Computed values

At the DFT-r2SCAN level, Ti-site Nb (Nb$_\text{Ti}$) (12-fold site) in Ti$_{2}$As (titanium arsenide) in P31m (1 out of 18) shows an energy of substitution of 0.83 eV.
According to DFT-PBEsol, La$_{2}$Cu$_{2}$Al$_{5}$Ga intermetallic in Amm2 has a near-Fermi-level density of states (DOS, window half-width ≈ 0.4 eV) of 0.297 states/eV per atom, a shear modulus (VRH average) of 58.62 GPa, a Young's modulus (Voigt–Reuss–Hill average) of 144.1 GPa, a highest Gamma-point phonon wavenumber of the calculated cell of 340.2 1/cm, a mixing energy relative to LaCuGa$_{3}$ and LaCuAl$_{3}$ in the I4mm structure of -20.99 meV atom⁻¹ and an isotropic Poisson ratio (VRH) of 0.230.
At the PET-OMat-S (machine-learned potential) level, Li2 Pb1 S2 Se2 Sn1 in P2 (remark: doubtful: it relaxed to a cell whose proportions differ from the given one's by over 8%) shows a formation energy per atom of -0.78 eV atom⁻¹.
According to DFT (LDA), a neutral missing Y atom (v$_\text{Y}$) in YAlN$_{2}$ (yttrium aluminum nitride) in P-4m2 (supercell of 32 atoms) (remark: doubtful: the moment doesn't fit the electron count, so bands are partly filled on this k-mesh) has a total spin magnetic moment of the cell of 2.857 μB and a highest spin moment of any atom of 0.365 μB.
According to SCAN+rVV10, the (11-20) facet of LiBaAlF$_{6}$ (lithium barium aluminum fluoride) in P312 (slab thickness = 7.7 Å) has an electron affinity (EA) of 1.40 eV.
At the DFT (LDA) level, a neutral missing Hf atom (v$_\text{Hf}$) (site 1 of 2) in C3 Hf4 N3 Nb2 in P2/m (pure-element reservoirs, 24-atom supercell) (remark: doubtful: it includes the strain energy of another functional's geometry) shows an E$_{f}$ of 6.07 eV.
At the r2SCAN+rVV10 level, a neutral Al interstitial in InAlP2 in Aem2 (32-atom cell, from the pure elements) (remark: doubtful: it includes the strain energy of another functional's geometry) shows an E$_{f}$ of 3.78 eV.
According to DFT-r2SCAN, a neutral Mg interstitial in MgZr6Bi2 in P31m (27-atom cell, from the pure elements) has an E$_{f}$ of 3.09 eV.
At the DFT-PBEsol level, Nb substituting for Mo in Mo3Al2C in P4132 (1 in 12) shows an energy of substitution of -0.68 eV.
According to DFT-r2SCAN, the (100) surface of KAuCl2 (potassium gold chloride) in No. 12 (12.2 Å thick) has an electron affinity (EA) of 2.53 eV.
At the DFT-r2SCAN level, a free-standing 2D crystal of Ag1 Cr1 P2 S6 in P2/c (2 monolayers) (remark: not the ground state) shows a highest spin moment of any atom of 2.888 μB.
At the DFT-r2SCAN level, the (010) surface of AgGa4Al3 in C2/m (5.8 Å film) shows an average nearest-neighbour interatomic distance of 2.622 Å, an extent of the slab's atomic coordinates along the surface normal of 4.366 Å and a min. internuclear distance of 2.580 Å.
At the PBEsol+DMFT level, LaMnF$_{5}$ (lanthanum manganese fluoride) in C2/c (remark: not the ground state) shows a largest paramagnetic-state d-shell local moment at long times of 4.916 μB and a largest instantaneous d-shell magnetic moment of 4.925 μB.
At the EV93 level, a free-standing 2D crystal of ZrSn$_{4}$S$_{10}$ (zirconium tin sulfide) in C2/m (1 layer thick) shows a m$_{e}$* of 1.01 m0.
According to DFT-r2SCAN, Sn-site Ge (Ge$_\text{Sn}$) in stannite Cu$_{2}$CoSnSe$_{4}$ (1 out of 4) has a lattice parameter a of 5.631 Å, a c of 11.24 Å, an average distance from the impurity site to the 4 nearest atoms of 2.441 Å and a relative variation of the volume per atom of -1.445 %.
At the PET-OMat-S (machine-learned potential) level, Al-site Ga (Ga$_\text{Al}$) (12-fold site) in Al$_{3}$C (aluminum carbide) in R-3m (1 out of 21) shows an energy of substitution of 0.00 eV.
According to DFT-r2SCAN, Mn substituting for Li in Li2O in Fm-3m (1 in 32) has a lattice parameter a of 4.611 Å, an average distance from the impurity site to the 4 nearest atoms of 2.087 Å and a relative variation of the volume per atom of 2.534 %.
At the DFT-HSE06 level, Cl1 Cs2 Cu1 I5 Mn1 in Fmm2 shows a theoretical band gap of 0.52 eV.
At the r2SCAN+rVV10 level, a sheet of BiTe2 in C2/m (3 layers) (remark: doubtful) shows a m$_{e}$* of 0.42 m0.
According to DFT-r2SCAN, the (001) facet of IrIn$_{2}$O$_{6}$ (iridium indium oxide) in P4$_{2}$/mnm (slab thickness = 9.8 Å) has a net magnetic moment μ of 0.33 μ_B/atom.
At the DFT-HSE06 level, substitutional Zr (Zr$_\text{Mo}$) in Mo in Im-3m (1 out of 32) (remark: doubtful) shows an energy of substitution of -0.18 eV.
According to DFT (LDA), Hg-site Cu (Cu$_\text{Hg}$) in Hg$_{2}$Zn$_{5}$Se$_{7}$ (mercury zinc selenide) in Imm2 (1 out of 4) (remark: doubtful: it includes the strain energy of another functional's geometry) has an energy of substitution of 0.43 eV.
At the DFT-HSE06 level, the (10-10) surface of Cs2ThI6 (cesium thorium iodide) in No. 164 (7.2 Å thick) shows an electron affinity (EA) of 2.10 eV.
At the DFT-r2SCAN level, Fe-site Rh (Rh$_\text{Fe}$) in C4 Fe1 K2 O4 in Fddd (1 out of 4) shows a lattice parameter a of 5.567 Å, a lattice constant b of 11.40 Å, a c of 23.39 Å, an average distance from the impurity site to the 4 nearest atoms of 1.926 Å and a relative variation of the volume per atom of 1.488 %.